low-density amorphous structure of InGaZnO₄ at 5.53 grams per cubic centimetre, In atom (bonded to 5 O; to 4 O without the defect; 3.01 Å from the defect) at interstitial H (charge -1; as a hydroxyl; nearest metals Zn at 2.3 Å, Zn at 2.4 Å, Ga at 3.0 Å, In at 3.0 Å and Zn at 3.0 Å) | LAK on r²SCAN geometries (remark: such values missed their lab check, which had only other elements; a learned potential made the glass; metals trap two of the electrons, and in HSE06 such forms are almost never as stable as charge +1; includes a lasting rearrangement of the glass) | quadrupole coupling C_Q of ¹¹⁵In: 200 MHz